Calculations on the (001) surface of NiSeS in P213 (11.3 Å film) with LDA yield a density of states within about 0.2 eV of the Fermi energy of 0.683 states/eV per atom.
Calculations on a (110) film of Zr4NS (about 8 Å thick ({100} on the underlying tetragonal axes)) with HISS+SOC yield a density of states within about 0.2 eV of the Fermi energy of 0.679 states/eV per atom.
With TASK, we obtain for CoMn2Zn(110) surface in F-43m (8.0 Å slab) a density of states within about 0.2 eV of the Fermi energy of 0.530 states/eV per atom, a spin polarization around the Fermi energy of -50.42 % and a largest atomic spin magnetic moment of 4.102 μB.
Calculations on the (100) surface of CoPtNi2 in I4/mmm (5.4 Å film) with HSE06 (remark: doubtful) yield a density of states within about 0.2 eV of the Fermi energy of 0.292 states/eV per atom.
Calculations on a (001) film of BMoTa (approximately 8 Å thick, indexed in the unit cell of the ordered structure) with HSE06 yield a density of states within about 0.2 eV of the Fermi energy of 0.425 states/eV per atom.
With LDA+SOC, we obtain for Fe3Si4 in C2/m a density of states within about 0.2 eV of the Fermi energy of 0.985 states/eV per atom, a largest atomic spin magnetic moment of 0.899 μB and a max. abs. orbital moment on a single atom of 0.037 μB.
With AM05, we obtain for HfTiGe4 in Amm2 a density of states within about 0.2 eV of the Fermi energy of 0.320 states/eV per atom.
Calculations on OTi2Zn(110) surface in Cmcm (8.7 Å slab) with HSE12s yield a density of states within about 0.2 eV of the Fermi energy of 0.453 states/eV per atom.